{"formula": "Al2CS", "sg": "#160", "xc": "GGA-PBEsol", "atomic volume [Å³/atom]": 16}
{"formula": "Ta2NbC3(10-10) surface", "sg": "#164", "case": "thickness t = 5.4 Å", "xc": "DFT-LDA", "D(E) averaged from about 0.2 eV below to about 0.2 eV above EF [states/eV per atom]": 0.381}
{"formula": "Cd3SeTe2(010) surface", "sg": "#44", "case": "thickness t = 13.8 Å", "xc": "GGA-PBEsol", "ionization energy [eV]": 5.4}
{"formula": "GeSi5(100) surface", "sg": "#119", "case": "d_slab = 5.8 Å, hydrogen termination", "xc": "r²SCAN", "remark": "doubtful: it includes the strain energy of another functional's geometry", "surface energy γ relative to the bulk crystal and gas-phase H2 [J/m²]": 0.182}
{"formula": "rocksalt CdO", "case": "P-on-O substitution, sublattice concentration 1/16", "xc": "GGA-PBEsol", "remark": "doubtful: the moment doesn't fit the electron count, so bands are partly filled on this k-mesh", "total spin magnetic moment of the cell [μB]": 0.851, "highest spin moment of any atom [μB]": 0.223}
{"formula": "ordered Zn0.5Hg0.5S0.5Te0.5(11-20) surface", "sg": "#160", "case": "thickness t = 8.6 Å", "xc": "PBE+D3", "electron affinity χ [eV]": 4.0}
{"formula": "ordered Co2Hf0.5Zr0.5Si2", "sg": "#123", "case": "Ge-on-Si substitution (site 2 of 2), with 25% germanium", "xc": "DFT-LDA", "D(E) averaged from about 0.4 eV below to about 0.4 eV above EF [states/eV per atom]": 0.623}
{"formula": "MoFe2B4(001) surface", "sg": "#71", "case": "thickness t = 18.8 Å", "xc": "GGA-PBEsol", "mean distance to the closest neighbouring atom [Å]": 1.934, "film thickness measured between the outermost atomic centers [Å]": 17.06, "shortest interatomic distance d_min [Å]": 1.779}
{"formula": "SnPbSi4Ge6", "sg": "#5", "xc": "HSEsol", "theoretical Eg [eV]": 0.3}
{"formula": "PbSn4Se5", "sg": "#139", "xc": "GGA-PBE", "a-axis length [Å]": 4.305, "lattice parameter c [Å]": 30.46}
{"formula": "TaMo(010) surface", "sg": "#65", "case": "thickness t = 14.0 Å", "xc": "DFT-LDA", "D(E) averaged from about 0.2 eV below to about 0.2 eV above EF [states/eV per atom]": 0.784}
{"formula": "Y2Hf2O7(010) surface", "sg": "#12", "case": "thickness t = 9.4 Å", "xc": "DFT-LDA", "remark": "doubtful: it includes the strain energy of another functional's geometry", "surface energy σ [J/m²]": 1.5}
{"formula": "ordered Ca0.25Sr0.75(111) surface", "sg": "#221", "case": "thickness t = 13.6 Å", "xc": "GGA-PBEsol", "remark": "doubtful: it includes the strain energy of another functional's geometry", "surface energy σ [J/m²]": 0.4}
{"formula": "half-Heusler VCoSb", "case": "Mo-on-vanadium substitution, sublattice concentration 1/8", "xc": "SCAN", "remark": "doubtful: it includes the strain energy of another functional's geometry", "energy of substitution [eV]": 1.0}
{"formula": "HfRh3", "sg": "Pm-3m", "case": "(111) surface, 11.2 Å film", "xc": "PET-OMat-S (machine-learned potential)", "surface energy σ [J/m²]": 1.9}
{"formula": "B2 CoFe(110) surface", "case": "thickness t = 5.9 Å", "xc": "DFT-LDA", "remark": "doubtful: it includes the strain energy of another functional's geometry", "surface energy σ [J/m²]": 3.1}